Calculated properties

When an In(101) (I4/mmm)/PaIr$_{3}$(111) (Pm$\bar{3}$m) stack is calculated with r²SCAN+rVV10, the ideal work of separation (W$_{sep}$) is 2.75 J/m², the smallest cross-interface atomic separation is 2.76 Å and the contact potential V$_{c}$ is -0.506 eV.
We ran r²SCAN+rVV10 on a Fe(110) (Im$\bar{3}$m)/TeO$_{3}$(12$\bar{3}$2) (R$\bar{3}$c) stack (remark: this method failed a lab check: work of separation) and found that its ideal work of separation (W$_{sep}$) is 4.09 J/m².